First-principles data

According to r2SCAN meta-GGA, Ti substituting for V in VW in Cmmm (25% Ti) has an electronic density of states near the Fermi level (within about 0.4 eV) of 1.015 states/eV per atom.
At the r2SCAN meta-GGA level, the v_Ru[0] defect in orthorhombic ruthenium diboride (24-atom supercell) shows an electronic density of states near the Fermi level (within about 0.4 eV) of 0.239 states/eV per atom.
At the PBE+D3(BJ) level, the Br_S defect (site 3 of 4) in ordered Zr₀.₅Ti₀.₅SeS in P3m1, no. 156 (substituted fraction x = 1/12) shows an electronic density of states near the Fermi level (within about 0.4 eV) of 0.297 states/eV per atom.
According to r2SCAN meta-GGA, the Pb_As[0] defect (8-fold site) in Mg₄PbP₂As₂ in P4/mmm, no. 123 (36-atom supercell) (remark: doubtful) has an electronic density of states near the Fermi level (within about 0.4 eV) of 0.464 states/eV per atom.
According to r²SCAN+D3(BJ), TiMoS4 in Cm has an electronic density of states near the Fermi level (within about 0.4 eV) of 0.276 states/eV per atom.
At the DFT (PBEsol) level, V substituting for Ta (3-fold site) in Ta2Nb2C3 in R3m (1 in 8) shows an electronic density of states near the Fermi level (within about 0.4 eV) of 0.384 states/eV per atom.
According to LAK, the v_Ir[0] defect (site 2 of 2) in TiIrO₄ in Pmmm, no. 47 (24-atom supercell) has an electronic density of states near the Fermi level (within about 0.4 eV) of 0.403 states/eV per atom.
According to DFT (PBE), the v_Al[0] defect in NiAs-type aluminum arsenide (72-atom supercell) (remark: doubtful) has an electronic density of states near the Fermi level (within about 0.4 eV) of 0.283 states/eV per atom.
At the DFT (PBE) level, VIr₃ in I4/mmm, no. 139 shows an electronic density of states near the Fermi level (within about 0.4 eV) of 0.804 states/eV per atom.
According to optB88-vdW, the v_Pt[0] defect in TiPtSe₄ in P-3m1, no. 164 (24-atom supercell) has an electronic density of states near the Fermi level (within about 0.4 eV) of 0.471 states/eV per atom.
At the rev-vdW-DF2 level, V substituting for Pt in 1T-PtSe2 in P-3m1 (under +1.5% of biaxial strain in the (0001) plane, 1 in 9) shows an electronic density of states near the Fermi level (within about 0.4 eV) of 0.360 states/eV per atom, a degree of spin polarisation around EF of 29.56 %, a total magnetic moment per cell of 1.866 μB and a largest local magnetic moment (spin contribution) of 1.670 μB.
According to DFT (PBE), the Cd_Al defect (site 2 of 2) in D022 zirconium trialuminide (substituted fraction x = 1/27) has an electronic density of states near the Fermi level (within about 0.4 eV) of 0.398 states/eV per atom.